First-principles data

## amorphous In-Ga oxide (In:Ga = 1:5), Ga atom (bonded to 4 O; 2.74 Å from the defect) at interstitial H (charge -1; as a hydroxyl; nearest metals Ga at 2.4 Å, In at 2.6 Å, Ga at 2.7 Å, Ga at 2.9 Å and Ga at 2.9 Å)
r2SCAN results
remark: such values missed their lab check; a learned potential made the glass; metals trap two of the electrons, and in HSE06 such forms are almost never as stable as charge +1
quadrupole coupling C_Q of ⁷¹Ga: -13.8 MHz
field-gradient asymmetry η: 0.89